DFT results

Co2PtNi3 (Amm2) | DFT (LDA) (remark: doubtful: it includes the strain energy of another functional's geometry) | formation enthalpy 0.02 eV atom⁻¹
Si2SnGe (P-4m2), 2:2 superlattice | GFN1-xTB (tight binding) | Voigt–Reuss–Hill shear modulus 29.72 GPa | isotropic Young's modulus in the Voigt–Reuss–Hill (VRH) scheme 78.29 GPa | Poisson's ratio from the Hill-averaged bulk and shear moduli 0.317 | calculated Vickers hardness (empirical relation) 4.487 GPa | aggregate compressional wave velocity VP 5.205 km/s | speed of sound (shear waves, polycrystal) 2.693 km/s
β-HgS | DFT (LDA) | aggregate compressional wave velocity VP 3.356 km/s | speed of sound (shear waves, polycrystal) 1.428 km/s | elastic-constant Debye temperature TD 165.0 K [experiment: HgS (cinnabar, P3121): longitudinal speed of sound 2.4 km/s, transverse speed of sound 1.27 km/s; HgS (phase not stated): Debye temperature 152 K (calorimetric, extrapolated to 0 K)]
Fe4InGa (P-3m1), 1:1 superlattice | DFT (PBEsol) | cell volume per atom 13.0 Å3/atom
Hf4Co2NiPt (Pm), 1:1 superlattice | DFT (r2SCAN) | formation enthalpy -0.57 eV atom⁻¹
CoRuNiAl (P4/nmm), 1:1 superlattice | r²SCAN+SOC | net spin moment 0.57 μB/atom
MnRhZn2 (P4/mmm) | DFT (LDA) | electronic DOS in a window of about ±0.4 eV centered on the Fermi energy 0.640 states/eV per atom | spin polarisation near the Fermi level -47.52 % | largest local magnetic moment (spin contribution) 3.269 Bohr magnetons | MCA energy (positive for easy-axis anisotropy) 0.059 meV per atom | magnetocrystalline anisotropy energy density (positive for an easy axis) 0.714 MJ/m³ | orbital magnetic moment μL of the most magnetic species 0.030 Bohr magnetons
K2AlInSb2 (Cm), 1:1 superlattice | DFT (r2SCAN) | mh* (harmonic average over directions) 0.479 m_e
FeRuN4 (P2/m), 1:1 superlattice | DFT (r2SCAN) | crystal density 7.098 g/cm3 | average nearest-neighbor distance 1.550 Å | lattice parameter a 3.944 Å | cell parameter along the b axis 2.656 Å | lattice parameter c 4.756 Å | lattice angle β of the conventional cell 90.86 degrees
Cs2CaMgSb2 (P-4m2) | hybrid DFT (HSE06) | formation enthalpy -0.80 eV atom⁻¹
MgZnC (P4/mmm), 2:2 superlattice | DFT (r2SCAN) | threshold energy for strong absorption (10 per micrometer) 2.294 eV | reflectance (589 nm) 30.63 % | real part of the complex refractive index at 589 nm 3.438 | extinction coefficient k at 589 nm 0.359 | real part of the complex refractive index at 193 nm 2.162 | extinction coefficient k at 193 nm 2.593
PtMn4 (I4/m) | PET-OMat-S (machine-learned potential) (remark: not the ground state) | bulk modulus B0 204 GPa
Zr2Co2Pd (Immm) | PET-OMat-S (machine-learned potential) | cell volume per atom 16.1 Å3/atom
Zr3Ta3Al2 (R32) | BEEF-vdW | formation enthalpy -0.10 eV atom⁻¹
Au4In4BiSb (P-3m1), 2 + 2 superlattice | DFT (r2SCAN) | crystal density 10.65 g/cm3 | average nearest-neighbor distance 2.823 Å | lattice parameter a 4.509 Å | lattice parameter c 27.93 Å | average distance between Sb and its 6 nearest neighbours 2.991 Å | average distance between Bi and its 6 nearest neighbours 3.078 Å
MoWRhCo (Pmmm), 2:2 superlattice | hybrid DFT (HSE06) (remark: doubtful: differences from other cells or methods may come from unequal k-meshes, smearings or other settings) | electronic DOS in a window of about ±0.4 eV centered on the Fermi energy 0.405 states/eV per atom
Y2SnGe (Amm2), 3:3 superlattice | hybrid DFT (HSE06) | calculated bandgap energy 0.00 eV
LaAuIn3 (I4mm) | DFT (r2SCAN) | cell volume per atom 25.5 Å3/atom
Lu2TaNbO8 (P-1), 2 + 2 superlattice | DFT (PBEsol) | cell volume per atom 11.7 Å3/atom
InBiTeSe (R-3m), 2:2 superlattice | DFT (PBEsol) | cell volume per atom 29.6 Å3/atom
TiMgGa (P63/mmc) | DFT (PBEsol) | single-crystal elastic constant C33 191.8 GPa | single-crystal elastic constant C44 76.08 GPa | max. Γ phonon freq. (computed cell) 342.3 1/cm | Poisson's ratio from the Hill-averaged bulk and shear moduli 0.225 | aggregate compressional wave velocity VP 6.062 km/s | speed of sound (shear waves, polycrystal) 3.613 km/s
Ta4CuGa (I422) | DFT (PBEsol) | electronic DOS in a window of about ±0.4 eV centered on the Fermi energy 0.713 states/eV per atom
Li3AgH4Se2S2 (P2), 2:2 superlattice | PET-OMat-S (machine-learned potential) | formation enthalpy -0.57 eV atom⁻¹
WSTe, 2D slab | r²SCAN+D3(BJ) (remark: doubtful) | ionization potential 4.42 eV